DD-PBE0 on HSE06 geometries predicts that the Ti$_{\mathrm{i}}$ defect in GaN (gallium nitride) (charge +3, spin 1/2, about Cs symmetry, nucleus: Ga with 4 N at 1.84 to 2.04 Å and 1 Ti at 2.51 Å, 2.51 Å from the atom with the most spin, mean of 2 alike) (remark: the isotropic part lacks core polarization) has a ⁶⁹Ga isotropic hyperfine coupling of -13.1 MHz and an axial hyperfine coupling constant b of ⁶⁹Ga (with A∥ = a + 2b) of 1.42 MHz.